{"compound": "vapor-phase SiH2 insertion into a bond of MoO2Br2 producing MoO2(SiH2Br)Br", "method": "ωB97M-V//ωB97X-D3(BJ)", "Eckart tunneling coefficient of the highest-lying transition state at 100 °C": 1, "Eckart tunneling coefficient of the highest-lying transition state at 200 °C": 1, "Eckart tunneling coefficient of the highest-lying transition state at 300 °C": 1, "Eckart tunneling coefficient of the highest-lying transition state at 400 °C": 1}
{"compound": "gas-phase reaction MoF6 + cyclo[NHSiH2NHSiH2] → Mo(cyclo[NSiH2NHSiH2])F5 + HF", "system": "second reactant: a molecular model of a silazane ring of two Si; surface modeled: silicon nitride", "method": "ωB97M-V//ωB97X-D3(BJ)", "Eckart tunneling coefficient of the highest-lying transition state at 100 °C": 1.1, "Eckart tunneling coefficient of the highest-lying transition state at 200 °C": 1.1, "Eckart tunneling coefficient of the highest-lying transition state at 300 °C": 1, "Eckart tunneling coefficient of the highest-lying transition state at 400 °C": 1}
{"compound": "gas-phase reaction Ru(dmbd)(CO)2 + SiH3NHSiH3 → RuH(N(SiH3)2)(dmbd)(CO)2", "system": "second reactant: a molecular model of an imide bridge; surface modeled: silicon nitride; dmbd: 2,3-dimethylbutadiene", "method": "ωB97M-V//ωB97X-D3(BJ)", "Eckart tunneling coefficient of the highest-lying transition state at 100 °C": 2.4, "Eckart tunneling coefficient of the highest-lying transition state at 200 °C": 1.7, "Eckart tunneling coefficient of the highest-lying transition state at 300 °C": 1.4, "Eckart tunneling coefficient of the highest-lying transition state at 400 °C": 1.3}
{"compound": "gas-phase reaction of Co(CO)3 with N2H4 giving the oxidative-addition product Co(NH2)2(CO)3", "method": "ωB97M-V//ωB97X-D3(BJ)", "Eckart tunneling coefficient of the highest-lying transition state at 100 °C": 170, "Eckart tunneling coefficient of the highest-lying transition state at 200 °C": 12, "Eckart tunneling coefficient of the highest-lying transition state at 300 °C": 4.4, "Eckart tunneling coefficient of the highest-lying transition state at 400 °C": 2.8}